pair of neutral C and Bi atoms in vacuum, lowest electronic state found, relative to the separate atoms; scalar-relativistic LDA (remark: not checked against measurements; lacks spin-orbit coupling, which matters here); interatomic potential energy U(r) at r = 0.8 Å: 166.3 eV; interatomic potential energy U(r) at r = 0.9 Å: 103.3 eV; interatomic potential energy U(r) at r = 1 Å: 64.55 eV; interatomic potential energy U(r) at r = 1.1 Å: 39.75 eV; interatomic potential energy U(r) at r = 1.2 Å: 23.46 eV; interatomic potential energy U(r) at r = 1.3 Å: 12.68 eV
polar o-phase (Pca21) Hf₀.₅Zr₀.₅O₂ (101) film with 3 layers of metal ions and vacuum on both sides, polar axis c, Hf and Zr in alternate planes, bare, faces named by its polarization as cut; r2SCAN on r2SCAN+rVV10 geometries (remark: not checked against measurements); bulk energy difference ΔE, parent phase minus monoclinic (P21/c) phase: 54.6 meV per cation
clean RuAl(110) surface, surface Ru atom (bonded to 2 H, 6 Al and 4 Ru, and to B of the adsorbate; 0.2 Å above the adsorbate-free surface's top heavy atom) beside reacted B2H6 (split into B2H4 (on Ru) and 2 × H (on Ru)), coverage 1.00 per nm²; PBEsol ΔSCF on r2SCAN+rVV10 geometries (remark: its lab check passed, but had no case like this; its calibration, in a metal, may not carry over; other products may be lower); Ru 3d5/2 core-level binding energy (CLBE, Fermi-level reference, aligned to one measured peak): 279.40 eV
gaseous Mo(O)HCl2; ωB97M-V//PBE0-D3(BJ); ground-state spin multiplicity: 2
gas-phase ligand-exchange reaction SiH₃N(CH₃)₂ + Al(CH₃)₂Cl → SiH₂ClN(CH₃)₂ + AlH(CH₃)₂; ωB97M-V//ωB97X-D3(BJ) (remark: not checked against measurements; the saddle lies below the separated products); enthalpy of activation at 298 K (singlet pathway, from separated reactants): 39.8 kJ/mol
Si₀.₅Ge₀.₅(001)-(2×1) at the Si in-plane lattice parameter (ε = −2.0%), otherwise clean, reaction SiH2Cl* → SiHCl* + H* (decomposition of an adsorbed fragment; the group's H moves to a surface Si atom that is two bonds from its site, and its Si atom bonds to a surface Ge atom that is two bonds from its site) at the two atoms of one dimer (Si-SiH2Cl and Si-Cl), 2.36 nm² cell; r2SCAN+rVV10 (remark: not checked against measurements; one random arrangement of the alloy); reaction energy for forming the product at the most favorable site found: -0.68 eV
Si–O bond cleavage in Si(CH₃)₃-OSi(OH)₃ (silylated oxide or low-k film cluster model) by H₂F₃⁻ in aqueous solution, 3 further explicit waters, etchant at 1 mol/L, direct path with no adduct; PBE0-D3(BJ)/SMD//B3LYP-D4 (remark: this method missed its lab check); G_rel of the reactant complex (RC) at 25 °C, with the infinitely separated reactants set to zero: 8.3 kJ/mol; free energy of activation for Si–F bond formation with Si–O bond cleavage and 2 hydrogen transfers at 25 °C, measured from the isolated reactants: 88.0 kJ/mol; free energy of the product complex with respect to the isolated reactants at 25 °C: 9.7 kJ/mol
polar o-phase (Pca21) HfO₂ (101) film with 8 layers of metal ions and vacuum on both sides, polar axis c, with 1 × (O replaced by N on the positive face and O replaced by F on the negative face) per 36 Å² cell; r2SCAN+rVV10 (remark: not checked against measurements); layer-averaged bond length for cation layer 1 (layer 1 at the positive polar face): 2.046 Å; layer-averaged bond length for cation layer 2 (layer 1 at the positive polar face): 2.122 Å; layer-averaged bond length for cation layer 3 (layer 1 at the positive polar face): 2.142 Å; layer-averaged bond length for cation layer 4 (layer 1 at the positive polar face): 2.129 Å; layer-averaged bond length for cation layer 5 (layer 1 at the positive polar face): 2.127 Å; layer-averaged bond length for cation layer 6 (layer 1 at the positive polar face): 2.129 Å